r2SCAN+rVV10 gives Na4Mg2Sn6B9N9Se16 (P-6m2) a formation energy of -1.00 eV/atom.

r2SCAN predicts that K2ZnZrSe3S (Cm) has a formation energy of -1.41 eV/atom.

r2SCAN predicts that V2Pt (Cmcm) has a formation energy of -0.43 eV/atom.

r2SCANh predicts that TiSn3O8 (Immm) has a formation energy of -2.21 eV/atom.